DFT results

r2SCAN+rVV10 predicts that Ba2AuP (Cmcm) has a κ-weighted median phonon MFP (r2SCAN, BTE, 300 K) of 17.2 nm and a 4-phonon to total scattering rate ratio for heat-carrying modes (phonon BTE, r2SCAN, 300 K) of 14.5 %.

r2SCAN+U gives Ta2V4O9 (P-3c1) a modulus of rigidity (G) of 85 GPa and a Young modulus of 220 GPa.

r2SCAN gives Hf2CN (No. 141) an incompressibility of 264 GPa.

HSE06, on the structure from r2SCAN+U predicts that BiFe2SbO6 (No. 146) has a clamped-ion dielectric permittivity ε(∞) of 5.77.

Boltzmann equation in PET-MAD, on a structure that the potential relaxed and DFT didn't predicts that TlMgBO3 (P213) (temperature: 300) has a direction-averaged lattice thermal conductivity at 300 K from the phonon BTE with a machine-learning interatomic potential of 1.24 W/m-K, a lattice thermal conductivity along the most conductive direction at 300 K from the Boltzmann transport equation with a machine-learned potential of 1.24 W/m-K, a lattice contribution to the thermal conductivity at 300 K, minimized over direction (Boltzmann equation, ML interatomic potential) of 1.24 W/m-K, a max/min LTC anisotropy at 300 K (MLIP-BTE) of 1.00, an average lattice thermal conductivity without isotope scattering at 300 K from the Boltzmann transport equation with a machine-learned interatomic potential of 1.24 W/m-K and an average fractional linewidth Γ/ω at T = 300 K from the phonon BTE with an ML potential of 4.62 %.

Meep, on r2SCAN+U predicts that CuTiO3 (P-1) (gap: own, wavelength: 193, period: 100, width: 30, height: 150) has a 193 nm extinction ratio as a wire-grid polarizer of 36.3 dB and a wire-grid transmittance T at λ = 193 nm of 26 %.

r2SCAN, from the optical spectrum gives CaLuHf2N4 (No. 166) (wavelength: 1240, thickness: 10) an intraband plasma energy ħω_p of 4.51 eV.

phonons at Γ and the response to a field (r2SCAN) predicts that rock-salt InN (Fm-3m) has an ε_static as supplied to AMSET of 34.5 and an effective PO phonon energy ħω_PO of 69 meV.